DFT results

- rhombohedral perovskite AlLaO₃, hydrogen in an interstitial position next to nitrogen substituting for oxygen, most stable geometry for each charge state: hybrid DFT (HSE06) (remark: rough, as the host's stress is far from linear; the pair may not be bound; a charge isn't stable at this strain; not checked against measurements) change in formation energy at -1% strain under uniaxial stress along [100] in the most favourable orientation (charge -2, Fermi level at the valence band top) -165 meV